crystal & symmetry & system & theory & remark & result \\
\hline
α-cristobalite SiO$_{2}$(101) with 4.9 single Si-OH groups per nm² & - & reaction O-SiH2(NHtBu)* + H2O → O-SiH2(OH)* + tBuNH2 (co-reactant's ligand exchange; following O-H* + SiH2(NHtBu)2 → O-SiH2(NHtBu)* + tBuNH2; the grafted Si is bonded to one O of the surface), lateral cell area of 1.63 nm² & HSE06-D3(BJ)//r2SCAN+rVV10 & not checked against measurements & adsorption energy prior to reaction, negative for binding -0.75 eV; net reaction energy including product desorption, from separated reactants to separated products -0.27 eV; ΔE$_{rxn}$ from the separated reactants to the adsorbed products, prior to desorption -1.17 eV; desorption energy of the gaseous product 0.90 eV \\
Si & Fd$\bar{3}$m & stretched along [100] with all other stress components relaxed to a constant 8 GPa hydrostatic pressure, stress and strain in excess of their hydrostatic values & r²SCAN & - & relative change in volume ΔV/V$_{0}$ under 15% tensile strain 6.5 %; relative change in volume ΔV/V$_{0}$ under 17.5% tensile strain 7.7 %; relative change in volume ΔV/V$_{0}$ under 20% tensile strain 8.9 % \\
reaction RuCp2(g) + 20 O3(g) → Ru(s) + 10 CO2(g) + 5 H2(g) + 20 O2(g) & - & - & ωB97M(2) with measured sublimation enthalpies & the same calculation in ωB97M-V missed its lab check & heat of reaction at 298 K (ΔH) -79.08 eV \\
w-AlN(0001) capacitor (Mo(110) electrodes, shorted, V = 0) & - & 8 cation planes thick, bcc Mo strained to fit the film, abrupt single-domain model, polarized from bottom to top, with one N moved from the film's outermost layer into the electrode at the bottom interface, one per 42 Å², neutral cell & LDA on r2SCAN+rVV10 geometries & not checked against measurements; includes the electrode's rearranging & E(N moved into electrode) − E(N on its original site) 2.53 eV \\